Computed values

We ran r²SCAN+SOC on Bi6GeSe10 (R-3m) (remark: The undoped crystal's own electrons and holes change the coefficient by 10 μV/K or more up to 10¹⁸ per cm³ at 300 K, up to 10¹⁹ at 600 K and up to 10²⁰ at 900 K, and the second set's often at heavier doping and lower temperature too. Those values, of which some even have their sign reversed, hang on the gap, and on giving electrons and holes the same relaxation time. r2SCAN usually makes a gap too narrow. HSE06 gives these bands a gap of 0.18 eV) and found that its S (undoped, 600 K) is -67 μV K⁻¹. When IrRuHf₂ (P4/mmm, No. 123) is calculated with r2SCAN, the Hf-site V_zz is 1.83 ×10²¹ V/m², the absolute value of the nuclear quadrupole coupling constant of hafnium is 149 MHz, the max. NQR freq. (Hf) is 31.9 MHz and the Ru-site V_zz is -0.24 ×10²¹ V/m². We ran r2SCAN on 3C-barium ruthenate and found that its spin-wave exchange stiffness D is 342 meV Å² and its exchange stiffness is 4.6 pJ/m. We ran HSE06+SOC on holes in TiRuIrIn (F-43m) and found that its Seebeck coefficient at 300 K and a carrier concentration of 1e+18 cm⁻³ is 356 μV K⁻¹, its Seebeck coefficient at 300 K and a carrier concentration of 1e+19 cm⁻³ is 230 μV K⁻¹ and its Seebeck coefficient at 300 K and a carrier concentration of 1e+20 cm⁻³ is 72 μV K⁻¹. When SrCo2Ga2B (P4/mmm) is calculated with r²SCAN+SOC, the μ_orb of Co (spins ∥ c) is 0.020 μB and the orbital moment μ_L of Co for spins parallel to the a axis is 0.027 μB. When PtRhMoW (Pmmm, No. 47) is calculated with r2SCAN, the Pt-site V_zz is -8.03 ×10²¹ V/m² and the Pt-site field-gradient asymmetry parameter is 0.20. When AgPd2AuF8 (P-1) is calculated with r²SCAN+rVV10, the Ag-site V_zz is -7.49 ×10²¹ V/m², the Au-site V_zz is -12.7 ×10²¹ V/m², the Au-site field-gradient asymmetry parameter is 0.18, the absolute value of the nuclear quadrupole coupling constant of gold is 168 MHz and the max. NQR freq. (Au) is 84.6 MHz. We ran r²SCAN+rVV10 on AlAuSe₂ (Ibam, No. 72) and found that its Au-site V_zz is -39.2 ×10²¹ V/m², its Au-site field-gradient asymmetry parameter is 0.27, its absolute value of the nuclear quadrupole coupling constant of gold is 518 MHz and its max. NQR freq. (Au) is 262 MHz. We ran r2SCAN on the 193Ir Mössbauer spectrum of Ca2IrGa2 (C2/c) and found that its Ir quadrupole splitting is -1.84 mm/s, its Ir-site V_zz is -10.9 ×10²¹ V/m² and its Ir-site field-gradient asymmetry parameter is 0.76. We ran r2SCAN on IrMnCaP₂ (I4̄m2, No. 119) and found that its Ir-site V_zz is 7.61 ×10²¹ V/m², its Ir-site field-gradient asymmetry parameter is 0.08, its absolute value of the nuclear quadrupole coupling constant of iridium is 150 MHz and its max. NQR freq. (Ir) is 75.1 MHz. When Zr5Pd3 (Pmmm) is calculated with r2SCAN, the electron count per formula unit in the interstitial region is 0.41. When SnZrNi₂O₆ (R3, No. 146) is calculated with r²SCAN+U, the root mean square atomic displacement (O, ∥ c, 298 K) is 0.074 Å and the √⟨u_⊥c²⟩ of O at 298 K is 0.070 Å. When AlMo₄V₅ (P4/mmm, No. 123) is calculated with r2SCAN, the Ranganathan–Ostoja-Starzewski anisotropy index is 0.34. We ran r²SCAN+SOC on Ni12IrPt3 (P4/mmm) and found that its μ_orb of Ir (spins ∥ c) is 0.180 μB and its orbital moment μ_L of Ir for spins parallel to the a axis is 0.181 μB. When Zn₂NiBa₂ (R3̄m, No. 166) is calculated with r2SCAN, the density of states at the Fermi level is 0.69 per eV per atom. We ran r²SCAN+SOC on ordered FeSb₀.₅As₁.₅ (Pm, No. 6) and found that its magnetocrystalline anisotropy constant is 0.27 MJ/m³ and its E_MAE is 0.086 meV per magnetic atom. We ran r2SCAN on ZrRhAu (P63/mmc) and found that its Au-site V_zz is -6.38 ×10²¹ V/m², its Au-site field-gradient asymmetry parameter is 0.00, its absolute value of the nuclear quadrupole coupling constant of gold is 84.3 MHz and its max. NQR freq. (Au) is 42.2 MHz. We ran r²SCANh on Ti3GeC2 (P63/mmc) and found that its formation energy is -0.97 eV/atom. We ran r²SCAN+SOC on MnRu4Al3 (Pmmm) and found that its magnetocrystalline anisotropy constant is 0.31 MJ/m³, its E_MAE is 0.20 meV per magnetic atom, its anisotropy field is 2.6 T, its hardness parameter κ is 2.07 and its upper bound on (BH)_max is 18 kJ/m³. When the 193Ir Mössbauer spectrum of TaFeIr2 (P4/mmm) is calculated with r2SCAN, the Ir quadrupole splitting is 2.20 mm/s, the Ir-site V_zz is 14.1 ×10²¹ V/m² and the Ir-site field-gradient asymmetry parameter is 0.29. When Mg2MnAl3 (Cmcm) is calculated with r²SCAN+SOC, the μ_orb of Mn (spins ∥ c) is 0.021 μB and the orbital moment μ_L of Mn for spins parallel to the a axis is 0.019 μB. We ran r²SCAN+rVV10 shifted to the HSE06 gap on PuNp₂Rb₃S₆ (C2/m, No. 12) and found that its refractive index along the a axis at 589 nm is 2.20, its refractive index at 589 nm for light polarized along b is 2.25 and its refractive index n for 589 nm light polarised normal to (001) is 2.25. We ran r²SCAN+SOC on Ga₂RhCo (Fm3̄m, No. 225) and found that its orbital moment μ_L of Co for spins parallel to the a axis is 0.047 μB. We ran r²SCAN+rVV10 on HAsTeO₅ (P2₁/c, No. 14) and found that its vib. free energy (600 K) is -8 meV atom⁻¹. When Cd2FeGeO4 (P1) is calculated with r²SCAN+U shifted to the HSE06 gap, the 589 nm absorption coefficient due to k-conserving transitions is 4.9 per μm. We ran r²SCAN+rVV10 with HSE06 band edges on MoSe2 on BiClTe and found that its ΔE_c (top layer relative to the bottom layer) is 0.714 eV. We ran HSE06 on substitutional aluminum on the silicon site adjacent to substitutional carbon on the oxygen site in alpha-quartz silicon dioxide (P3₂21, No. 154) and found that its total magnetization for charge state q = +1 is 0 μB. We ran r²SCAN+SOC on ZnCo₄V₃ (P4/mmm, No. 123) and found that its magnetocrystalline anisotropy constant is -0.052 MJ/m³ and its E_MAE is -0.0077 meV per magnetic atom. When IrNi₂Sc₈ (C2/m, No. 12) is calculated with r2SCAN, the absolute value of the nuclear quadrupole coupling constant of iridium is 277 MHz and the max. NQR freq. (Ir) is 147 MHz. When FeMn₃N (Cmmm, No. 65) is calculated with r²SCAN+SOC, the magnetocrystalline anisotropy constant is 0.13 MJ/m³ and the E_MAE is 0.012 meV per magnetic atom. When AuPt₃Sr₂As₄ (P4̄m2, No. 115) is calculated with r2SCAN, the absolute value of the nuclear quadrupole coupling constant of gold is 38.0 MHz and the max. NQR freq. (Au) is 19.0 MHz. When IrRh₃Ba₂O₁₂ (R3m, No. 160) is calculated with r2SCAN, the Ir-site V_zz is -33.4 ×10²¹ V/m², the Ir-site field-gradient asymmetry parameter is 0.01, the absolute value of the nuclear quadrupole coupling constant of iridium is 660 MHz and the max. NQR freq. (Ir) is 330 MHz.